Simulation summary

Within r²SCAN ΔSCF, an O atom (neighbours Ga at 1.83 Å (which has 4 O), Ga at 1.87 Å (5 O), In at 2.22 Å (5 O); 3.32 Å from the defect) at an O vacancy (charge 0; the missing O was bonded to 2 In and 1 Zn; nearest metals In at 1.8 Å, In at 1.9 Å, Zn at 2.0 Å, Ga at 3.0 Å and Zn at 3.4 Å) in amorphous InGaZnO4 (cooled at 3 K/ps) (remark: not checked against measurements; a learned potential made the glass) is found to have a ΔEB(O 1s) with respect to the pristine-film O average of -0.58 eV.
Within RPBE + Boltzmann transport with electron-phonon scattering, B2 RuAl (Pm3̄m, cubic) (remark: the same calculation in r2SCAN missed its lab check) is found to have a ρph(295 K) of 7.26 micro-ohm cm and a λ_mfp at 295 K, from ρλ/ρe-ph of 7.86 nm.
the Si-O bond-breaking step in PSG wet etching by aqueous HF (cluster model Si(OH)₃-OPO(OH)₂) (3 further explicit waters, etchant at 1 mol/L, associative path) was studied in r²SCAN-D4/SMD//B3LYP-D4 (remark: this method missed its lab check; the change with temperature is unreliable), where its log10(k_Eyring/s⁻¹) per bond at 80 °C with 1 mol/L etchant equals 7.1.
P_{O} in m-HfO₂ (on the O site with 3 Hf neighbours at a mean 2.08 Å, net spin 1 μB at charge +6 and 0 μB at charge +5, in a metastable form at charge +5) was studied in r2SCAN meta-GGA (remark: it has rearranged away from the named sites; one charge is never the lowest (negative U); an unsure charge correction; one vibration describes it poorly; the host also self-traps holes; from an extrapolated curve; such barriers missed their lab check, and real ones can be far lower), where its Marcus barrier for valence-band hole capture by the +5 charge state equals 0.24 eV.
Tricarbonyl(trimethylenemethane)ruthenium adsorbed on a full inhibitor layer of butyltrihydroxysilane (bound by Si(nBu)(OH)3 → SiC4H11O3* + H*; 2.8 per nm²), less one molecule per cell, on methylated amorphous SiO2 (a model of SiOCH), with 2.8 Si-CH3 and 1.4 OH per nm² (1.45 nm² cell, gas at 10 Pa) was studied in transition-state theory on rev-vdW-DF2//r²SCAN+rVV10 (remark: not checked against measurements; one patch of a glass that a learned potential made; the slab may have a lower form; with estimated vibrations), where its log₁₀ of the equilibrium fractional surface coverage of the undissociated molecule at 250 °C, reactions excluded equals -8.0.
Within B2GP-PLYP-D3(BJ)//ωB97X-D3(BJ), the gas-phase dissociative ionization e⁻ + Ni(NMe2) → Ni⁺ + NMe2 + 2 e⁻ (remark: not checked against measurements; the double hybrid and the other functionals disagree; spin-contaminated; an electronic state is unsure) is found to have a reaction threshold energy from thermochemistry at 0 K of 8.97 eV.
Within r2SCAN meta-GGA, the (100) face of Si (Fd3̄m, cubic) (19.0 Å slab, cut between atomic planes 1.36 Å apart, reconstructed in a cell of 7.69 × 7.69 Å, for the Si atom 1.45 Å below the outermost atom) is found to have a QTAIM atomic charge of 0.04 e and a d_min(Si-Si) of 2.33 Å.
Within rev-vdW-DF2, the reaction cyclo[CH2CH2CH2CHCHCH]* → chd* + H* on Al-terminated Al3Ti(110) (chd: 1,3-cyclohexadiene) is found to have a breaking C-H bond distance at the TS of 1.74 Å, a TS imaginary mode frequency with a frozen slab (absolute value) of 889 cm⁻¹, a transition-state net Bader charge of the adsorbate of -1.24 e and a zero-point energy correction to the forward activation energy of -0.21 eV.
A surface Al atom (bonded to 3 O, and to N of the adsorbate; 0.1 Å above the adsorbate-free surface's top heavy atom) beside intact adsorbed NF3 on bare (0001) surface of α-Al₂O₃ (coverage 0.73 per nm²) was studied in HSE06 ΔSCF on r²SCAN+rVV10 geometries (remark: its lab check passed, but had no case like this; its calibration, in a metal, may not carry over; at best metastable, as a reacted form is lower), where its Al 2p3/2 binding energy (referenced to the vacuum level of the adsorbate-free surface, calibrated to one measured line) equals 78.81 eV.
vacancy-compensated Sb-doped Pca2₁ Hf₀.₅Zr₀.₅O₂, Sb on 18.8% of cation sites and vacancies on 4.69% of O sites (stress-free, one quasi-random Hf13Zr13Sb6O61 cell) was studied in GGA-PBEsol, where its direction-averaged clamped-strain static permittivity equals 26.8, its long-axis (a) static dielectric constant, strain-clamped equals 24.1, its static relative permittivity εr along the b axis at constant strain equals 28.2 and its static dielectric tensor component ε33 at fixed strain, with 3 along the polar axis c equals 28.2.
the Cu(111)/Ru(0001) (fcc/hcp) contact with 6.8 at./nm² of interfacial Cl (listed from the bottom up, matched at 13:12 surface cells, strained by up to 1.4%, each crystal's close-packed rows turned from the last one's by 16°) was studied in r2SCAN meta-GGA (remark: an idealized interface), where its ⟨q_Bader⟩ of interlayer Cl equals -0.60 e and its shortest Cl–Cu interatomic distance equals 2.24 Å.
Within ωB97M-V/C-PCM//B3LYP-D4, the aqueous cleavage of the In-O bond of In(OH)2(H2O)-OZn(OH)(H2O)2 (a cluster model of an oxide of In, Ga, Zn or Sn, such as IGZO or ITO) by F⁻ (3 further explicit waters, etchant at 1 mol/L, a path on which the metal first binds the new group) (remark: this method missed its lab check; the change with temperature is unreliable; the metal has fewer neighbors than in many solids, so may react far more easily than its film; the metal may hold too few waters; ωB97M-V's barriers on metals are below measured ones; forms with a further bridge, which can be much lower, were left out) is found to have a log10(k_Eyring/s⁻¹) per bond at 80 °C with 1 mol/L etchant of 7.3.
Within HSE06 on r²SCAN geometries, an O atom (bonded to 2 In and 2 Zn; 3.95 Å from the defect) at an O vacancy (charge 0; the missing O was bonded to 2 In and 1 Ga; nearest metals Ga at 1.6 Å, In at 1.9 Å, In at 2.6 Å, Zn at 2.7 Å and Zn at 2.9 Å) in amorphous In-Ga-Zn-O (In:Ga:Zn = 2:1:1) (remark: such values missed their lab check; a learned potential made the glass) is found to have a C_Q(¹⁷O) of -3.80 MHz.
HfCl4 adsorbed on a full inhibitor layer of trimethoxy(propyl)silane (bound by Si(nPr)(OMe)3 → SiC5H13O2* + CH3O*; 1.3 per nm²) on clean (001) surface of C54-TiSi₂ (1.57 nm² cell) was studied in transition-state theory on rev-vdW-DF2//r²SCAN+rVV10 (remark: not checked against measurements; the slab has a lower form; with estimated vibrations), where its Arrhenius desorption activation energy of the intact molecule at 250 °C equals 1.09 eV, its log10 of the molecular desorption rate constant in s⁻¹ at 150 °C equals 4.6, its log10 of the molecular desorption rate constant in s⁻¹ at 250 °C equals 7.1 and its log10 of the molecular desorption rate constant in s⁻¹ at 350 °C equals 8.8.
Within transition-state theory on ωB97M-V//r²SCAN+rVV10, the reaction N-H* + HfCp(NMe2)3 → N-Hf(C5H5)(NMe2)2* + HNMe2 (HfCp(NMe2)3 = (cyclopentadienyl)tris(dimethylamido)hafnium) at a full inhibitor layer of methanesulfonic acid (bound by MeSO3H + NH2* → CH3SO3* + NH3; 3.4 per nm²) on a-Si₃N₄ surface bearing 4.3 NH₂ groups and 4.3 NH groups per nm² (1.16 nm² cell, gas at 10 Pa) (remark: not checked against measurements; a spectator ligand has slipped on or left its metal; from a constrained structure, not a true saddle; its edge-sharing tetrahedra may be unusually reactive; one patch of a glass that a learned potential made; the slab has a lower form; with estimated vibrations) is found to have a log10(r_net / s⁻¹) per site at 150 °C, competing reactions neglected of -22.1, a log10(r_net / s⁻¹) per site at 250 °C, competing reactions neglected of -18.7 and a log10(r_net / s⁻¹) per site at 350 °C, competing reactions neglected of -16.3.
the reaction Al(C₂H₅)Cl₂* → AlCl₂* + C₂H₅* on Al-terminated γ-TiAl(110) was studied in harmonic transition-state theory on rev-vdW-DF2 (remark: this method missed its lab check on barriers; only an estimate, as no saddle converged), where its log10 k_fwd (s⁻¹) at 200 °C equals 8.3, its log10 k_fwd (s⁻¹) at 300 °C equals 8.9, its log10 k_fwd (s⁻¹) at 400 °C equals 9.4, its lg(k_rev/s⁻¹) at 300 °C, site-normalised, unit coverages equals 11.0 and its log10 of the reactive sticking coefficient at 300 °C equals 0.0.
One Ar atom in methylated silica glass (SiCOH) with equal numbers of methyl groups and Si atoms (simulation cell Si₂₂C₂₂O₃₃H₆₆) (at one cell's bottleneck, centred 2.17 Å from the nearest atom of the undisturbed glass, closest contact Ar to H 2.64 Å) was studied in r²SCAN+rVV10 (remark: not checked against measurements; the glass is a bond-switching model), where its ETS − E_gas for permeation (TS: highest point of the easiest path through the glass, gas: free-gas reference state) equals 0.26 eV, its migration energy Em (deepest site to the peak of the lowest-barrier path across the glass) equals 0.48 eV and its zero-point energy correction to the permeation barrier equals 0.01 eV.
The reaction O-[C4H13NSi]* + HfCl4 → O-HfCl3* + [C4H13NSi]Cl at a full inhibitor layer of bis(dimethylamino)dimethylsilane (bound by SiMe2(NMe2)2 + 2 H* → SiC4H13N* + C2H7N; 2.0 per nm²), less one molecule per cell, on W native oxide, modeled as a-WO₃ with 4.1 OH/nm² (1.46 nm² cell) was studied in rev-vdW-DF2//r²SCAN+rVV10 (remark: not checked against measurements; one patch of a glass that a learned potential made; the product isn't quite the equation's), where its apparent barrier (transition state vs. separated reactants) equals 1.41 eV, its activation barrier from the adsorbed state equals 3.14 eV and its reaction energy from the separated reactants to the adsorbed products equals -0.37 eV.
Within HSE06 hybrid DFT, F_O in amorphous In-Ga-Zn-O (In:Ga:Zn = 2:1:2) (mean over sites) (remark: a learned potential made the glass; not checked against measurements; the sites that gave a value needn't be typical) is found to have a reaction energy Er for occupying the vacant O site from ½F₂ (charge state going from 0 to +1, electron chemical potential at the CBM, negative if downhill) of -4.46 eV.
the reaction MoNI2* + H* → MoNI* + HI* on Mo/N-terminated β-Mo2N(001) was studied in harmonic transition-state theory on RPBE//rev-vdW-DF2 (remark: only an estimate, as no saddle converged), where its log10(kf/s⁻¹) at 200 °C, per site at unit coverages equals -7.1, its log10(kf/s⁻¹) at 300 °C, per site at unit coverages equals -3.7, its log10(kf/s⁻¹) at 400 °C, per site at unit coverages equals -1.2 and its lg(k_rev/s⁻¹) at 300 °C, site-normalised, unit coverages equals 8.5.
Ni on Ta's site in Ta (Im-3m) was studied in r²SCAN + defect scattering theory, where its specific residual resistivity (dilute limit) equals 3.58 μΩ cm per at.%.
Within CCSD(T)//PBE0-D3(BJ), the gas-phase reaction BMe(OMe)2 → BMe(OMe) + OMe (remark: not checked against measurements) is found to have a bond dissociation enthalpy at 298 K of 563.0 kJ mol⁻¹.
Cuᵢ in MgO (charge +1, no free-carrier scattering, 1e20 defects/cm³) was studied in PBEsol (partly with r²SCAN force constants) + T-matrix and Boltzmann transport (remark: the same calculation in r2SCAN missed its lab check on dopants that give free carriers; the defect's scattering is probably a little low; rough, as an atom is too loosely held to be harmonic), where its average defect scattering rate of 2 THz phonons from the force-constant difference alone equals 1200 ns⁻¹, its average defect scattering rate of 3 THz phonons from the force-constant difference alone equals 540 ns⁻¹, its average defect scattering rate of 4 THz phonons from the force-constant difference alone equals 290 ns⁻¹, its average defect scattering rate of 6 THz phonons from the force-constant difference alone equals 300 ns⁻¹, its average defect scattering rate of 8 THz phonons from the force-constant difference alone equals 180 ns⁻¹ and its average defect scattering rate of 12 THz phonons from the force-constant difference alone equals 300 ns⁻¹.
Within RPBE + dilute-defect thermodynamics, interstitial Al in Al3Zr (I4/mmm) (Al-Al dumbbell on Al's site, oriented about ⟨001⟩, D023 structure) (remark: not checked against measurements) is found to have an E_f^eff (300 °C, stoichiometric) of 2.20 eV, an apparent defect formation energy at 300 °C, 0.2 at.% excess Al of 1.74 eV and an apparent defect formation energy at 300 °C, 0.2 at.% excess Zr of 2.56 eV.
Within PBE0-D3(BJ), the gas-phase reaction SiH2(NMe3) → SiH2 + NMe3 (remark: not checked against measurements) is found to have a bond dissociation enthalpy at 298 K of 147.3 kJ mol⁻¹ and a reaction entropy at 298 K and 1 bar of 154 J/(mol K).
the bimolecular surface reaction of N(CH₃)₂ and NH₃ adsorbates to HN(CH₃)₂ and NH₂ adsorbates on the (321) face of molybdenum was studied in r²SCAN+rVV10//rev-vdW-DF2 (remark: not checked against measurements), where its surface reaction energy ΔE, each adsorbate in its own cell equals -0.13 eV.
rutile TiO2 with 1 Al for Ti and 1 Ta for Ti in 8 formula units (lowest arrangement found, (001) film at 0% biaxial strain, space group Cm, the ideal rutile cell's axes a ≤ b, single domain at 0 K and fixed strain) was studied in GGA-PBEsol (remark: the same calculation in r2SCAN+rVV10 missed its lab check; the cell is polar, so this may be a frozen ferroelectric's response; undoped rutile TiO2 comes out much too soft), where its out-of-plane dielectric constant between fields of ±1 MV/cm equals 108, its polarisation response to a 1 MV/cm field normal to the film, in the less polarisable sense equals 9.28 μC cm⁻² and its stored energy density at an out-of-plane field of 1 MV/cm in the stiffer direction equals 4.61 J/cm³.
polar orthorhombic (Pca21) HfO2 with Si on 6.25% of the cation sites, with the dopants filling adjacent cation planes in turn, normal to the polar phase's b axis (stress-free, Hf30Si2O64 cell) was studied in r2SCAN meta-GGA (remark: not checked against measurements; the polar phase is strongly distorted), where its ε∞ (mean) equals 4.59.
CH₂C(C)C(C)CH(ads) → CH₂CC(ads) + CHCC(ads) on Ru(101̄1) was studied in r²SCAN+rVV10//rev-vdW-DF2 (remark: not checked against measurements), where its surface reaction energy ΔE, each adsorbate in its own cell equals -0.31 eV.
Within r²SCAN+rVV10, aniline adsorbed on bare NiSi(010) surface, indexed in Pnma with b as the shortest axis (1.13 nm² cell) (remark: the slab has a lower form) is found to have a d(C_ads–Si_surf), shortest of 2.01 Å, a d(C_ads–Ni_surf), shortest of 2.11 Å, a maximum C-C bond elongation in the molecule upon adsorption of 11 % and a net molecular charge in the adsorbed state (Bader partitioning) of -1.31 e.
the perovskite compound BaTiO₃ ((111) film at 0% biaxial strain, space group R3m, pseudocubic axes a ≤ b ≤ c, single domain at 0 K and fixed strain) was studied in DFT-LDA (remark: the same calculation in r2SCAN+rVV10 missed its lab check; functionals give different space groups; the cell is polar, so this may be a frozen ferroelectric's response), where its minimum principal static relative permittivity equals 53.9, its median eigenvalue of the static permittivity tensor εs equals 102 and its largest eigenvalue of the static dielectric tensor equals 117.
Within ωB97X-D3(BJ), gaseous BH2Me (name: methylborane) is found to have a distance from central B to ligand H of 1.199 Å, a B–C distance of 1.558 Å, an angle subtended at B by C and H of 121 deg and a θ(H–B–H) of 118 deg.